When the reaction Ru(tmm)(CO)3 → C7H5O3Ru* + H* (by C-H scission; Ru(tmm)(CO)3 = tricarbonyl(trimethylenemethane)ruthenium) at a full inhibitor layer of thiophene (bound by thiophene → C4H4S*; 2.5 per nm²), less one molecule per cell, on clean Ru(0001) surface (1.57 nm² periodic slab model) is calculated with r²SCAN+rVV10, the r‡(C–H) for the reacting atoms is 1.56 Å, the r‡(H–Ru) for the reacting atoms is 1.63 Å and the r‡(C–Ru) for the reacting atoms is 2.05 Å.
We ran r²SCAN+rVV10 on the reaction Ru(EtCp)2 → C14H17Ru* + H* (by C-H scission; Ru(EtCp)2 = bis(ethylcyclopentadienyl)ruthenium) at a full inhibitor layer of butanethiol (bound by BuSH → C4H9* + S* + ½ H2; 2.7 per nm²), less one molecule per cell, on clean W(110) surface (1.48 nm² periodic slab model) and found that its r‡(C–H) for the reacting atoms is 1.58 Å, its r‡(H–W) for the reacting atoms is 1.83 Å and its r‡(C–W) for the reacting atoms is 2.24 Å.